Q: What does scalar-relativistic ωB97M-V give for an isolated Te⁰–Bi⁰ atom pair (collision: head-on, energy: CM frame, electronic state: lowest found) (remark: not checked against measurements; lacks spin-orbit coupling, which matters here)?
A: The closest-approach distance at 1 eV is 2.121 Å, the closest-approach distance at 3 eV is 2.035 Å, the closest-approach distance at 10 eV is 1.854 Å, the closest-approach distance at 30 eV is 1.616 Å and the closest-approach distance at 100 eV is 1.317 Å.